Simulation summary

DFT (PBEsol) predicts that hafnium on the calcium site in Ca₂Pt₃RhSi₄ (C222) (site fraction 1/6) has an electronic density of states near the Fermi level (within about 0.4 eV) of 0.394 states/eV per atom.
r2SCAN+D3(BJ) predicts that hafnium on the copper site in orthorhombic CuO₂Sr (site fraction 1/8) has an electronic density of states near the Fermi level (within about 0.4 eV) of 0.287 states/eV per atom.
HSE06 hybrid DFT gives a neutral praseodymium vacancy in O₆PrSbSr₂ (P2₁/c) (40 atoms/cell) a computed E_gap (HOMO-LUMO) of 2.994 eV, a total magnetic moment per cell of 3 μ_B and a max. atomic spin moment ms of 1.090 μ_B.
DFT (PBEsol) gives Ga₂GeSr₂ (C2/m) a mean atomic volume of 26.3 Å^3/atom.